{"compound": "gaseous PtF6", "system": "name: platinum hexafluoride", "method": "ωB97X-D3(BJ)", "shortest centre–ligand Pt–F bond distance [Å]": 1.824, "longest center-to-ligand Pt–F distance [Å]": 1.853, "F-Pt-F bond angle (min.) [°]": 90, "maximum bond angle θ(F-Pt-F) [°]": 180}
{"compound": "amorphous SiO2 with a methylated surface, used as a model of SiOCH, having 2.8 Si-CH3 and 1.4 OH per square nanometer", "system": "reaction O-H* + Ru(tmm)(CO)3 → O-Ru(CO)3(tmm·H)* (Ru(tmm)(CO)3 = tricarbonyl(trimethylenemethane)ruthenium), in-plane cell area 1.45 nm²", "method": "rev-vdW-DF2//r²SCAN+rVV10", "remark": "r2SCAN+rVV10 missed its lab check on barriers; one patch of a glass that a learned potential made; the saddle may be that of another motion; the slab may have a lower form", "ΔE‡ (from the adsorbed state) [eV]": 1.01, "ΔETS (vs. separated reactants) [eV]": 0.47}
{"compound": "otherwise H-terminated 4H-SiC(000-1)", "system": "reaction NH2* → NH* + H* (decomposition of an adsorbed fragment; the group's H moves to a surface C atom that is two bonds from its site) at two neighbouring top atoms (C-NH2 and bare C), in-plane supercell area 0.98 nm²", "method": "r²SCAN+rVV10", "remark": "not checked against measurements", "reaction energy [eV]": -0.37}
{"compound": "aqueous species TiF4(H2O)2⁻", "system": "oct., spin mult. 2", "method": "B3LYP-D4/C-PCM with no outer waters", "shortest Ti–F bond distance [Å]": 1.896, "maximum Ti–F bond length [Å]": 1.946, "bond length R(Ti–OH₂) [Å]": 2.299}
{"compound": "amorphous In-Ga-Zn-O (In:Ga:Zn = 3:1:2)", "system": "Zn atom (bonded to 5 O at 1.90 to 2.43 Å), pristine structure from quench run 3", "method": "HSE06 on r²SCAN geometries", "remark": "such values missed their lab check; a learned potential made the glass", "nuclear quadrupole coupling constant C_Q of ⁶⁷Zn [MHz]": -18.4}
{"compound": "amorphous In2O3", "system": "In atom (bonded to 5 O at 2.10 to 2.18 Å), defect-free, quenched sample 1", "method": "r²SCAN with semicore states", "remark": "such values missed their lab check, which had only other elements; a learned potential made the glass", "indium-115 quadrupolar coupling C_Q [MHz]": 319}
{"compound": "tetragonal (P42/nmc) ZrO2 doped with 12.5 at.% Ti (cation basis)", "system": "relaxed lattice parameters and positions (zero stress), one Zr28Ti4O64 SQS, no configurational averaging", "method": "HSE06", "remark": "not checked against measurements; the tetragonal cell is distorted, and is tetragonal only on average", "mean optical dielectric constant": 4.80}
{"compound": "3C-SiC (space group F-43m) doped with 1.5×10²¹ cm⁻³ N occupying 3.12% of the Si sites", "system": "ordered doping, neutral 3m-symmetry centers, lattice parameters constrained to undoped r2SCAN values, excluding spin-orbit coupling", "method": "TASK on r²SCAN geometries", "remark": "not checked against measurements", "doped-to-undoped conduction band velocity ratio at the filling level for one electron per dopant, corrected for supercell band folding": 0.91, "fraction of spectral weight remaining in the unfolded conduction band at the one-electron-per-dopant filling level [%]": 79, "nitrogen admixture in the conduction band at the level reached if each dopant gave one electron [%]": 5.7, "percentage contribution of the replaced atom to the undoped conduction band, at the level it would fill to if each dopant gave one electron [%]": 2.3}
{"compound": "the reaction MoOCl4* → MoOCl3* + Cl* on Mo/N-terminated β-Mo2N(001)", "method": "RPBE//rev-vdW-DF2", "remark": "this method puts whole depositions too far uphill", "ΔE of reaction with adsorbates at infinite separation [eV]": -0.76}
{"compound": "reaction Ir(acac)(CO)2(g) + 3 (CH3)2NNH2(g) → Ir(s) + 3 CH3NCH2(g) + 3 HCN(g) + 4 CO(g) + 13/2 H2(g)", "system": "acac: acetylacetonate", "method": "ωB97M-V with measured sublimation enthalpies", "remark": "this method missed its lab check", "change in enthalpy on reaction, ΔH, at 298 K [eV]": 6.93}
{"compound": "amorphous In-Ga-Zn-O (In:Ga:Zn = 3:2:1)", "system": "In atom (bonded to 5 O; 3.16 Å from the defect) at interstitial H (charge -1; as a hydroxyl; nearest metals Ga at 2.3 Å, Zn at 2.5 Å, Ga at 2.6 Å, In at 2.8 Å and In at 2.8 Å)", "method": "HSE06 on r²SCAN geometries", "remark": "such values missed their lab check, which had only other elements; a learned potential made the glass; metals trap two of the electrons, and in HSE06 such forms are almost never as stable as charge +1; includes a lasting rearrangement of the glass", "indium-115 quadrupolar coupling C_Q [MHz]": -108}
{"compound": "amorphous InGaZnO4 (cooled at 3 K/ps)", "system": "Ga atom (bonded to 4 O at 1.83 to 1.88 Å) (the higher in coupling of 2 such), defect-free, quenched sample 7", "method": "LAK on r²SCAN geometries", "remark": "such values missed their lab check; a learned potential made the glass", "C_Q (e²qQ/h) of ⁷¹Ga [MHz]": 18.3}
{"compound": "gas-phase ligand-exchange reaction ZrF4 + Al(C2H5)3 → Zr(C2H5)F3 + Al(C2H5)2F", "method": "collision-limit rate theory on r²SCAN-D4//ωB97X-D3(BJ)", "remark": "not checked against measurements; no saddle was found, and the real rate may be far lower; the pair may be trapped as a complex", "upper-bound log₁₀[k∞(100 °C)/(cm³ molec⁻¹ s⁻¹)]": -10.1, "upper-bound log₁₀[k∞(200 °C)/(cm³ molec⁻¹ s⁻¹)]": -9.8, "upper-bound log₁₀[k∞(300 °C)/(cm³ molec⁻¹ s⁻¹)]": -9.6, "upper-bound log₁₀[k∞(400 °C)/(cm³ molec⁻¹ s⁻¹)]": -9.6}
{"compound": "PO adsorbed on Al/Ni-terminated NiAl(110)", "method": "r²SCAN+rVV10//rev-vdW-DF2", "remark": "the same calculation in rev-vdW-DF2 missed its lab check", "formation energy E_f with respect to gaseous H2O, PH3 and H2 [eV]": -1.02}
{"compound": "H-terminated Ge(110)", "system": "reaction PH3(g) + H* → PH2* + H2(g) (exchange with a surface group; the two bonds swap partners) at a surface Ge atom, in-plane supercell area 1.36 nm²", "method": "transition-state theory on ωB97M-V//r²SCAN+rVV10 with a CCSD(T) cluster correction", "remark": "not checked against measurements", "log10 r (r in s⁻¹ per free site), from the gas phase at 1 Torr and 300 °C": -17.5, "log10 r (r in s⁻¹ per free site), from the gas phase at 1 Torr and 400 °C": -14.4, "log10 r (r in s⁻¹ per free site), from the gas phase at 1 Torr and 500 °C": -12.1}
{"compound": "fluorine interstitial (F_i) in a-In-Ga-Zn-O with In:Ga:Zn = 4:1:1", "system": "fluoride site in the -1 state, F–cation distances 2.18 Å (In), 2.20 Å (In), 2.23 Å (Zn), EF at the CB edge, w.r.t. ½F2", "method": "HISS", "remark": "a learned potential made the glass; not checked against measurements; one site in one model", "energy required to form the defect in charge state -1 [eV]": -3.87}